The Ru_Zn defect in MgZn3Se4 [#215] (an ordered alloy, with the pure elements as reservoirs) was studied in r2SCAN with HSE06 band edges (remark: not checked against measurements), where its formation energy with Fermi level in mid gap equals 3.25 eV and its most stable charge with Fermi level in mid gap equals 0.00 e.
The Sc_Bi defect in BiSbTe3 [#10] (an ordered alloy, with the pure elements as reservoirs) was studied in rev-vdW-DF2 with HSE06 band edges (remark: an unsure finite-size correction; not checked against measurements), where its formation energy with Fermi level in mid gap equals -2.41 eV and its most stable charge with Fermi level in mid gap equals 0.00 e.
The Re_Zn defect in MgZn7Se8 [#216] (an ordered alloy, on the 4b site with 4 Se neighbours at a mean 2.47 Å, with the pure elements as reservoirs) was studied in rev-vdW-DF2 with HSE06 band edges (remark: not checked against measurements), where its formation energy with Fermi level in mid gap equals 4.42 eV and its most stable charge with Fermi level in mid gap equals 1 e.
The K_i defect in Ga3AlP4 [#215] (an ordered alloy, with the pure elements as reservoirs) was studied in hybrid DFT (HSE06) (remark: a lower state may be missing; not checked against measurements), where its formation energy with Fermi level in mid gap equals 3.74 eV, its most stable charge with Fermi level in mid gap equals 1 e and its formation energy with Fermi level at valence band top (charge +1) equals 2.60 eV.